[r²SCAN] GaNaSe2 (I4/mcm) (remark: without LO-TO splitting): highest zone-center phonon frequency = 290 cm⁻¹